{"formula": "bare rutile TiO2(110)", "case": "ordered monolayer of the carboxylic acid C12H24O3 (R-COOH → RCOO* + H*, R = 11-hydroxyundecyl, H* on a surface anion), grafting density 2.61 molecules/nm², 1 per simulation cell", "xc": "BEEF-vdW on rev-vdW-DF2 geometries", "remark": "this kind of calculation missed its lab check; sensitive to the slab's thickness; such changes were mostly too negative", "ΔΦ (vacuum level shift, no band bending) [eV]": -1.12}
{"formula": "clean platinum (111) surface", "case": "ordered monolayer of the thiol C11H24OS (R-SH → RS* + ½ H2, R = 11-hydroxyundecyl), grafting density 3.75 molecules/nm², 1 per simulation cell", "xc": "optB88-vdW on rev-vdW-DF2 geometries", "remark": "this kind of calculation missed its lab check; such changes were mostly too negative; noisy by about 0.05 eV", "work function change upon coating [eV]": -2.20}
{"formula": "Ta_Al at the Σ5 (310)[001] STGB of CsCl-type RhAl", "case": "most favorable segregation site, 1 solute per 0.84 nm²", "xc": "r2SCAN", "minimum Ta-Rh distance from the solute [Å]": 2.66, "minimum Ta-Al distance from the solute [Å]": 3.01, "Voronoi cell volume of the Ta solute [Å³]": 15.9}
{"formula": "vacant O site near the boundary between non-crystalline Al2O3 and non-crystalline SiO2", "case": "a-SiO2 side of interface 1, d = 0.5 Å", "xc": "HISS", "remark": "one site in one model; a metastable level in HSE06; the same calculation in HSE06 missed its lab check", "+1/0 trap level above the valence band edge of amorphous Al2O3 [eV]": 2.13}
{"formula": "non-polar orthorhombic (Pbcn) Hf0.5Zr0.5O2 with Se on 6.25% of the anion sites", "case": "relaxed lattice parameters and positions (zero stress), one Hf16Zr16O60Se4 SQS, no configurational averaging", "xc": "r2SCAN+rVV10", "remark": "not checked against measurements", "shortest lattice parameter of the pseudocubic cell [Å]": 5.052, "intermediate pseudocubic lattice parameter [Å]": 5.275, "longest cell edge in the pseudocubic setting [Å]": 5.723}
{"formula": "zinc-blende SiGe", "case": "tin-vacancy pair (Sn_Ge–Vac_Si), an ordered alloy, charge -1, spin 1/2, about Cs symmetry, nucleus: Sn with 3 Si at 2.73 Å and 3 Ge at 2.94 to 3.02 Å, part of the defect, 3.02 Å from the atom with the most spin", "xc": "HSE06", "remark": "sensitive to the k-mesh; rough, as it's sensitive to the k-mesh; the isotropic part lacks core polarization", "Fermi contact term of the ¹¹⁹Sn hyperfine interaction [MHz]": 311, "anisotropic ¹¹⁹Sn hyperfine coupling constant b (A∥ = a + 2b) [MHz]": -23.1}
{"formula": "ferroelectric lithium niobate", "sg": "R3c", "case": "vanadium-for-lithium substitution", "xc": "HSE06", "remark": "this method missed its lab check on levels", "zero-phonon transition energy for hole capture by the q = +2 defect [eV]": 2.66, "relaxation energy for hole capture in charge state +2 [eV]": 1.20, "mean phonon energy ħω for hole capture at q = +2 [meV]": 71, "lower bound to the Huang-Rhys S factor for hole capture at a centre in charge state +2": 17.0, "classical hole capture barrier (q = +2) [eV]": 0.44, "luminescence band maximum for radiative capture of a hole by the defect with charge +2 [eV]": 1.46}
{"formula": "cobalt disilicide (CoSi2)", "sg": "Fm-3m", "case": "added Pd atom, in a Co site, the original Co pushed off it", "xc": "RPBE + defect scattering theory", "remark": "not checked against measurements; less reliable, as a host atom has left its site", "specific residual resistivity (dilute limit) [μΩ cm per at.%]": 11.6}
{"formula": "a shorted capacitor of polar (Pca21) Hf0.5Zr0.5O2 (001) between Ti-ended TiN(111) electrodes", "case": "8 cation planes thick, ordered alloy, rock-salt TiN strained to fit the film, abrupt single-domain model, polarization counted from cubic fluorite, with La in place of all the outermost cations and 1/2 O removed for each outermost cation at its top interface, polarized toward the top interface", "xc": "RPBE on r2SCAN+rVV10 geometries", "remark": "the same calculation in HSE06 missed its lab check; sensitive to spin", "Φn (P pointing away from the interface) [eV]": 0.79, "φBn at the interface where P points from the film into the electrode [eV]": 0.87, "p-type Schottky barrier with polarisation pointing away from the interface [eV]": 3.36, "depth of the valence-band maximum below the electrode Fermi level (P toward the interface) [eV]": 3.28}
{"formula": "alpha-quartz silica", "case": "zirconium-copper pair (Zr_Si–Cu_i), charge +1, atom: O with 1 Si at 1.63 Å, 1 Zr at 2.00 Å and 1 Cu at 2.04 Å, 2.0 Å from the defect", "xc": "HSE06 ΔSCF on r2SCAN geometries", "remark": "such values missed their lab check", "O 1s core-level shift relative to the perfect crystal [eV]": 0.53}
{"formula": "the third intermediate in the aqueous cleavage of the Si-O bond of Si(OH)F2-OSiH3 (a cluster model of SiO2) by F⁻", "case": "4 further explicit waters, etchant at 1 mol/L, associative path; at this point: adduct", "xc": "ωB97M-V/SMD//B3LYP-D4", "Wiberg bond order between the central Si and the leaving O": 0.47, "partial charge on the central Si from IAO population analysis [e]": 1.92, "IAO charge on the leaving O [e]": -0.98}
{"formula": "junction of amorphous HfO2 and amorphous SiO2 between TiN(001) slabs with its oxygen content raised by 1.7 atoms per square nanometer", "case": "O vacancy (4.1 Å into the amorphous SiO2 from the electrode's outer plane; nearest its centre are Si at 1.3 Å, Si at 1.5 Å and O at 2.4 Å) in a stack", "xc": "PBEsol on r2SCAN geometries", "remark": "atoms' shifts narrowly missed their lab check; one small model of the interface; the stack has a lower, rebuilt form", "defect-induced initial-state Si 2p core-level shift for one atom 4.1 Å from the defect center [eV]": 0.01, "defect-induced initial-state Si 2p core-level shift for one atom 4.2 Å from the defect center [eV]": 0.05, "defect-induced initial-state O 1s core-level shift for one atom 4.3 Å from the defect center [eV]": -0.01}
{"formula": "β-gallium(III) oxide", "sg": "C2/m", "case": "carbon-tin pair (C_O–Sn_Ga), charge -1, on the O site with 4 Ga at 1.87 to 2.07 Å and the Ga site with 6 O at 1.94 to 2.07 Å, atom: C with 3 Ga at 1.88 to 1.97 Å and 1 Sn at 2.06 Å, part of the defect", "xc": "r2SCAN", "ground-state Bader charge of C [e]": -1.52}
{"formula": "a single Mn adatom at an A step (with a square microfacet) of Al(111)", "xc": "transition-state theory on r2SCAN+rVV10", "remark": "this method missed its lab check on barriers; the adatom is metastable, as it's lower once it enters or rearranges the surface; only a scale, as the barrier is under 3 kT", "terrace hopping rate per path at 25 °C [s⁻¹]": 8.2e+11, "terrace hopping rate per path at 100 °C [s⁻¹]": 9.9e+11, "terrace hopping rate per path at 250 °C [s⁻¹]": 1.2e+12, "terrace hopping rate per path at 400 °C [s⁻¹]": 1.4e+12}
{"formula": "InAlP2", "sg": "P-4m2", "case": "tungsten at an interstitial site (W_i), using elemental reference phases for the atomic chemical potentials", "xc": "r2SCAN with HSE06 band edges", "remark": "a lower state may be missing; not checked against measurements", "defect formation energy at mid-gap [eV]": 4.79, "favoured charge state with the Fermi energy at the middle of the band gap [e]": 1}
{"formula": "oxygen vacancy (V_O) in amorphous gallium zinc oxide with Ga:Zn = 1:2", "xc": "HSE06 (relaxed in HSE06)", "remark": "a learned potential made the glass; not checked against measurements; the RPA puts such levels lower in energy", "std. dev. of the charge-state transition level ε(+2/0) over sites [eV]": 0.29}
{"formula": "RuTi", "sg": "Pm-3m", "case": "N trapped at a vacancy of Ti", "xc": "RPBE on rescaled r2SCAN geometries", "remark": "not checked against measurements", "log10 of the vacancy concentration per host atom required to trap 50% of the N at 100 °C": -5.8, "log10 of the vacancy concentration per host atom required to trap 50% of the N at 400 °C": -3.7, "log10 of the vacancy concentration per host atom required to trap 50% of the N at 800 °C": -2.7}
{"formula": "gas-phase silylation Rh(Me-amd)(CO)2 + Si2H6 → Rh(SiH3)(CO)2 + SiH3N(C(CH3)(NCH3))(CH3)", "case": "Me-amd: N,N'-dimethylacetamidinate", "xc": "r2SCAN-D4//ωB97X-D3(BJ)", "remark": "not checked against measurements", "TS enthalpy at 298 K relative to separated reactants (singlet pathway, step 2 of 2) [kJ/mol]": -17.2}
{"formula": "bare monoclinic HfO2(001)", "case": "surface Hf atom (bonded to 4 O and 3 H, and to B of the adsorbate; 0.8 Å below the adsorbate-free surface's top heavy atom) beside reacted B2H6 (split into BH2 (on Hf and O) and BH4 (on Hf)), coverage 0.95 per nm²", "xc": "PBEsol ΔSCF on r2SCAN+rVV10 geometries", "remark": "its lab check passed, but had no case like this; the surface is metastable, as it has a lower form; other products may be lower; less sure for a transition metal in a compound", "Hf 4f7/2 chemical shift referenced to the substrate's own Hf 4f7/2 line [eV]": -0.14}
{"formula": "amorphous InGaZnO4", "case": "In atom (bonded to 5 O; to 6 O without the defect; 2.47 Å from the defect) at an O vacancy holding one H (charge -1; as H on metal; the missing O was bonded to 1 In, 2 Ga and 1 Zn; nearest metals Zn at 1.9 Å, Ga at 1.9 Å, In at 2.5 Å, Ga at 2.9 Å and Ga at 3.1 Å)", "xc": "r2SCAN", "remark": "such values missed their lab check, which had only other elements; a learned potential made the glass; it may ionize in a larger cell; metals trap two of the electrons, and in HSE06 such forms are almost never as stable as charge +1; includes a lasting rearrangement of the glass", "C_Q(¹¹⁵In) [MHz]": 387, "ηQ": 0.30}
{"formula": "hydroxylated α-Al2O3(0001) with 15.3 bridging OH per nm²", "case": "reaction O-H* + In(NMe2)3 → O-In(NMe2)2* + HNMe2 (first ligand exchange), 1.37 nm² supercell", "xc": "r2SCAN+rVV10", "TS bond length of the new H-N bond [Å]": 1.33, "TS bond length of the new In-O bond [Å]": 2.44, "TS bond length of the scissile O-H bond [Å]": 1.19, "TS bond length of the scissile In-N bond [Å]": 2.21, "imaginary wavenumber of the transition state (lower limit) [1/cm]": 915}
{"formula": "YAG (YAG)", "sg": "Ia-3d", "case": "palladium-for-yttrium substitution (Pd_Y)", "xc": "r2SCAN", "dNN(Pd–O) at q = +2 [Å]": 2.00, "Pd displacement from the ideal lattice site, charge state +2 [Å]": 0.46, "dNN(Pd–O) at q = -2 [Å]": 2.18, "Pd displacement from the ideal lattice site, charge state -2 [Å]": 0.74, "dNN(Pd–O) at q = -3 [Å]": 2.26, "Pd displacement from the ideal lattice site, charge state -3 [Å]": 0.71}
{"formula": "Ni(iPr-amd)2(ads) → Ni(CH3CH(CH2)NC(CH3)NCH(CH3)CH3)(iPr-amd)(ads) + H(ads) on CH3CH(CH2)CH3-precovered (1.8 per nm²) Al/Ni-terminated NiAl(110)", "case": "1.64 nm² cell, iPr-amd: N,N'-diisopropylacetamidinate", "xc": "RPBE//rev-vdW-DF2", "remark": "the reactant is unbound in this method, so this means little", "transition-state energy relative to the adsorbed reactant [eV]": 1.18}
{"formula": "Ga7AlAs8", "sg": "F-43m", "case": "vanadium-for-aluminum substitution, ordered phase of the alloy", "xc": "HSE06", "remark": "this method missed its lab check on levels", "full width at half maximum of the emission band at room temperature for hole capture at charge -1 [eV]": 0.22}
{"formula": "HCHO adsorbed on Ti5Si3(0001) exposing both Si and Ti atoms", "xc": "rev-vdW-DF2", "remark": "this method missed its lab check on binding energies; the program warned about an electronic state", "adsorption free energy in the harmonic approximation at 200 °C and 10 Pa [eV]": -1.85, "adsorption free energy in the harmonic approximation at 300 °C and 10 Pa [eV]": -1.59, "adsorption free energy in the harmonic approximation at 400 °C and 10 Pa [eV]": -1.33}
{"formula": "aqueous conversion of [Au(C10H13N2O8)(OH)]⁻ (distorted square pyramidal, singlet, ligand bound by 2 amine N and 2 carboxyl O, protonated at carboxyl O) to [Au(C10H13N2O8)(OH)]⁻ (square planar, singlet, ligand bound by 2 amine N and 1 carboxyl O, protonated at carboxyl O)", "case": "ligand, in any protonation state: ethylenediaminetetraacetate", "xc": "r2SCAN-D4/SMD//B3LYP-D4 with no outer waters", "remark": "not checked against measurements", "standard-state Gibbs free energy change (25 °C) [kJ/mol]": 6.5}
{"formula": "Pd2Al3", "sg": "P-3m1", "case": "D513 structure, in shear on (10-11) along [-12-10], other stresses relaxed", "xc": "PBEsol", "remark": "not checked against measurements; the indices depend on the axes' setting, which may be turned 180° about c from the usual one; in r2SCAN an instability sets in before the peak", "engineering shear strain γm corresponding to the stress maximum [%]": 24.5}
{"formula": "symmetric Σ9 (221)[1-10] tilt boundary with Ti-for-Ru substitution in RuAl (CsCl prototype)", "case": "number of solute atoms per unit GB area = 1.25 nm⁻²", "xc": "r2SCAN + Landauer transport", "remark": "this method missed its lab check on pure metals' clean boundaries; may not be converged", "change in specific resistance relative to the clean grain boundary [fΩ m²]": 0.252, "resistance–area product (RA) [fΩ m²]": 1.10, "mean electron reflection probability [%]": 60.3, "Landauer conductance per unit area [×10¹⁵ S/m²]": 0.5470}
{"formula": "SiC", "sg": "P63mc", "case": "Cl on C's site at the threading edge (a-type) dislocation, 4H polytype, Burgers vector 1/3⟨11-20⟩, line along [0001], glide plane (1-100), lowest core structure found, one defect per 10.1 Å of line", "xc": "r2SCAN", "remark": "this method missed its lab check in Si; may not be converged with the cell's size; a better reconstructed core would probably bind less", "binding energy to the dislocation (positive = attractive) for a mid-gap Fermi level, charge state +1 at the core and +3 in the bulk [eV]": 6.16, "dislocation binding energy of the defect with charge +2, positive if attractive [eV]": 5.58, "dislocation binding energy of the defect with charge +1, positive if attractive [eV]": 6.76}
{"formula": "trimolybdenum silicide (Mo3Si)", "sg": "Pm-3n", "case": "rhodium diffusing by the vacancy mechanism, Mo sublattice, paired with V_Mo, rich limits at the elemental references or the onset of spontaneous vacancy formation, other compounds not considered", "xc": "r2SCAN", "remark": "this method missed its lab check; an upper bound; diffusion in real samples may be far faster", "diffusion activation energy at the equilibrium vacancy concentration under Mo-rich conditions [eV]": 4.43, "diffusion activation energy at the equilibrium vacancy concentration under Si-rich conditions [eV]": 3.99}
{"formula": "ditungsten carbide (W2C)", "sg": "P-31m", "case": "dissolved Re, element-rich limits at μi = μi(pure element) or where a vacancy formation energy reaches zero, other compounds neglected", "xc": "optB86b-vdW on r2SCAN geometries", "remark": "not checked against measurements", "equilibrium Ea for interstitial diffusion from the ground-state site, W-rich [eV]": 6.01, "equilibrium Ea for interstitial diffusion from the ground-state site, C-rich [eV]": 6.09}
{"formula": "ferroelectric strontium bismuth tantalate", "case": "cerium-for-tantalum substitution (Ce_Ta), best-case growth conditions for incorporation, μ_Ce = -8.97 eV and μ_Ta = -8.93 eV with the elemental standard states as zero", "xc": "r2SCAN with HSE06 band edges", "remark": "not checked against measurements", "formation energy at the VBM for charge state +1 [eV]": 1.29, "formation energy at the VBM for charge state -1 [eV]": 3.39, "defect formation energy at mid-gap [eV]": 1.50}